We ran PET-MAD-S 1.6 (machine-learned potential) on KInS$_{2}$ in C2, monoclinic and found that its lowest Γ-point phonon frequency excluding acoustic modes (imaginary reported as negative) is 36.44 1/cm.

We ran HSE06 on Nb$_{2}$MoWO$_{10}$ in P$\bar{4}$m2, tetragonal and found that its calculated bandgap energy is 0.00 eV.